DFT results

## Pt8Ni2ZnHg (I4/mmm)
optB88-vdW results
remark: doubtful: it includes the strain energy of another functional's geometry
E$_{mix}$ (ref. Pt$_4$NiZn and Pt$_4$NiHg, both P4/mmm): 14.55 meV per atom